Calculated properties

| compound | symmetry | method | result |
|---|---|---|---|
| Na$_2$Cu$_2$TeO$_6$ | #12 | r²SCAN+U | largest spin moment within a sphere 0.68 μB |
| BaLaGe | #129 | DFT (r2SCAN) | largest spin moment within a sphere 0.26 μB |
| Ti3Cu2Ga | P4/mmm | DFT (r2SCAN) | largest spin moment within a sphere 0.71 μB |
| RbBa$_2$CrBr$_8$ | #10 | r²SCAN+U+rVV10 | largest spin moment within a sphere 2.91 μB |
| TiMnPd$_2$ | #139 | DFT (r2SCAN) | largest spin moment within a sphere 4.03 μB |
| Zr$_2$CoPt$_3$Si$_4$ | #115 | DFT (r2SCAN) | largest spin moment within a sphere 0.94 μB |
| Pb2IrO6 | Pnnm | DFT (r2SCAN) | largest spin moment within a sphere 0.51 μB; best other order less best altermagnet -2.7 meV per magnetic atom |
| Zr2VAg | P4/mmm | DFT (r2SCAN) | largest spin moment within a sphere 1.93 μB |
| RbPuH2Br8 | P-1 | r²SCAN+rVV10 | largest spin moment within a sphere 3.48 μB |
| LaCu$_7$O$_{12}$ | #204 | DFT (r2SCAN) | largest spin moment within a sphere 0.75 μB; best other order less best altermagnet -62 meV per magnetic atom |
| Rb$_2$CdU$_2$Te$_6$ | #12 | r²SCAN+rVV10 | largest spin moment within a sphere 2.24 μB |
| Hf4Co2In3Ga2 | P2/m | DFT (r2SCAN) | largest spin moment within a sphere 0.88 μB |